Calculated properties

| Formula | Space group | Theory | Mass density [g cm⁻³] | ΔE vs. competing phases [meV atom⁻¹] | Crystal binding energy relative to isolated atoms [eV/atom] |
|---|---|---|---|---|---|
| LuRbSe₂ | No. 194 | r²SCAN | 5.84 | 32 | 4.46 |